Calculated properties

clean 2×1-reconstructed Si(001) surface with one C impurity just beneath the reaction site, reaction SiH4(g) → SiH3* + H* (dissociative adsorption) at the two atoms of one dimer (bare Si and bare Si), 2.36 nm² slab cell by RPBE//r2SCAN+rVV10 (remark: not checked against measurements) => adsorption energy before reaction (negative if bound) 0.11 eV, reaction energy (from the separated reactants to the product) -1.86 eV
Si(100)-(2×1) passivated with one F per dimer atom (two per dimer), etch step (*Si)2SiF2 + HF(g) → (*Si)SiF3 + *SiH (HF breaking the Si-Si back bond; once the site has reacted with 1 F2), lateral cell area of 1.18 nm² by RPBE//r2SCAN+rVV10 (remark: not checked against measurements) => adsorption energy before reaction (negative if bound) 0.08 eV, reaction energy (from the separated reactants to the product) -0.76 eV
α-cristobalite SiO2(101) with 4.9 single silanols per nm², etch step (*O)SiF3 + CHF3(g) → *OCHF2 + SiF4(g) (CHF3 breaking the last Si-O back bond; once the site has reacted with 2 HF), 1.63 nm² cell by HSE06-D3(BJ)//r2SCAN+rVV10 (remark: not checked against measurements) => adsorption energy before reaction (negative if bound) -0.30 eV, reaction energy (from the separated reactants to the separated products) 0.06 eV, reaction energy (from the separated reactants to the separated products, at the best site found) 0.01 eV, reaction energy (from the separated reactants to the adsorbed products, before desorption) -0.34 eV, desorption energy of the gaseous product 0.40 eV
β-Si3N4(0001) with 6.0 NH2 and 6.0 NH per nm², etch step (*N)2(*NH)Si(NH2) + H2O(g) → (*N)(*NH)Si(NH2)(OH) + *NH (H2O breaking the Si-N back bond (to *N)), 1.50 nm² cell by rev-vdW-DF2//r2SCAN+rVV10 (remark: not checked against measurements) => adsorption energy before reaction (negative if bound) -0.44 eV, reaction energy (from the separated reactants to the product) 1.07 eV, reaction energy (from the separated reactants to the product, at the best site found) 0.04 eV
otherwise hydrogen-covered germanium (110) surface, reaction SiH4(g) → SiH3* + H* (dissociative adsorption) at two bonded surface atoms (bare Ge and bare Ge), 1.36 nm² slab cell by RPBE//r2SCAN+rVV10 (remark: not checked against measurements) => adsorption energy before reaction (negative if bound) 0.18 eV, reaction energy (from the separated reactants to the product) -0.78 eV
bare (0001)-oriented α-Al2O3 substrate, reaction SiMe3Cl → SiMe3* + Cl* (dissociative adsorption), 1.37 nm² slab cell by r2SCAN+rVV10 (remark: not checked against measurements) => adsorption energy before reaction (negative if bound) -1.12 eV, reaction energy (from the separated reactants to the product) -1.80 eV, reaction energy (from the separated reactants to the product, at the best site found) -2.12 eV
bare amorphous HfO2 surface, etch step *HfBr2 + HBr(g) → *HfBr2-Br + H (on 1 O) (HBr splitting its H-Br bond; once the site has reacted with 2 HBr), lateral cell area of 1.19 nm² by HSE06-D3(BJ)//r2SCAN+rVV10 (remark: not checked against measurements; one patch of a glass that a learned potential made) => adsorption energy before reaction (negative if bound) -0.56 eV
pristine amorphous InGaZnO4, etch step COF2(g) → COF (on 1 Ga and 1 O) + F (on 2 Zn) (COF2 breaking its C-F bond), periodic slab with a lateral area of 1.16 nm² by r2SCAN+rVV10 (remark: not checked against measurements; one patch of a glass that a learned potential made; the path starts from an adduct) => adsorption energy before reaction (negative if bound) -1.48 eV
F-terminated Si0.5Ge0.5(100)-(2×1) surface with one F per dimer atom, etch step F2(g) → F (on a further Si) + F (on its neighbour Si and a further Ge), with the surface's Si-Ge parted (the first reaction of F2 near the Si-Ge dimer bond of (*Ge)(*GeF)(*Si)SiF), one Si at the site coordinated before the step to F at 1.59 Å, Si at 2.36 Å and Ge at 2.39 and 2.47 Å, 1.22 nm² simulation cell by HSE06-D3(BJ)//r2SCAN+rVV10 (remark: not checked against measurements; one random arrangement of the alloy) => adsorption energy before reaction (negative if bound) 0.01 eV, reaction energy (from the separated reactants to the product) -5.35 eV
adsorbate-free CoSi2 (111) facet ending in a Si–Co–Si sandwich, etch step HF(g) → F (on 1 Si) + H (on 1 Co and 1 Si) (HF breaking its H-F bond), lateral cell area of 1.10 nm² by RPBE//r2SCAN+rVV10 (remark: not checked against measurements) => adsorption energy before reaction (negative if bound) -0.09 eV, reaction energy (from the separated reactants to the product) -1.19 eV
clean SrO-terminated (001) surface of tetragonal SrTiO3, etch step CH3F(g) → CH3 (on 1 O) + F (on 2 Sr) (CH3F breaking its C-F bond), lateral cell area of 1.21 nm² by rev-vdW-DF2//r2SCAN+rVV10 (remark: not checked against measurements) => adsorption energy before reaction (negative if bound) -0.37 eV, reaction energy (from the separated reactants to the product) -1.61 eV
fluorinated C-type (bixbyite) In2O3(111) with 3.4 μ-F per nm², etch step HCl(g) → Cl (on 3 In) + H (on 1 O) (HCl splitting its H-Cl bond, starting over In and O), periodic slab with a lateral area of 1.78 nm² by HSE06-D3(BJ)//r2SCAN+rVV10 (remark: not checked against measurements) => adsorption energy before reaction (negative if bound) -0.43 eV, reaction energy (from the separated reactants to the product) -1.72 eV